Calculated properties

WMoTe₄ (P6̄m2) ((0001) in-plane biaxial strain of -1.5%, no out-of-plane cell relaxation) was studied in LDA (VWN), where its calculated VBM–CBM gap equals 0.6 eV. Ta₄WC₅ (R3̄m) was studied in WC, where its calculated VBM–CBM gap equals 0.0 eV.